Calculated properties

Q: What does LDA give for neutral C(i) in Sc3O (space group P63/mcm) (24-atom cell, Sc-rich growth conditions) (remark: doubtful: it includes the strain energy of another functional's geometry)?
A: The defect formation energy is -1.57 eV.

Q: What does r2SCAN-L give for neutral V(S) (site 1 of 2) in Y4SiSeS2 (space group P2/m) (32 atoms per supercell)?
A: The near-Fermi-level density of states (DOS, window half-width ≈ 0.4 eV) is 0.364 states/eV per atom.

Q: What does r2SCAN give for the (110) face of rock-salt gadolinium monophosphide (10.0-Å-thick slab) (remark: doubtful)?
A: The spin polarization near EF is 48.27 %.

Q: What does r2SCAN give for Be3CuSe2Te2 (space group C2)?
A: The density ρ is 5.100 g/cm³, the mean distance to the closest neighbouring atom is 2.312 Å, the unit-cell edge length a is 12.20 Å, the lattice parameter b is 5.475 Å, the cell parameter along the c axis is 5.419 Å and the ∠(a, c) of the conventional cell is 115.1 deg.